{"compound": "Ta4Co5", "space_group": "I4/mmm, tetragonal", "method": "r2SCAN", "calculated band gap [eV]": 0.0}
{"compound": "ordered Hf0.5Ti0.5Te2(110) slab", "space_group": "Imma, orthorhombic", "system": "5.5 Å film", "method": "HSE06", "calculated band gap [eV]": 0.9}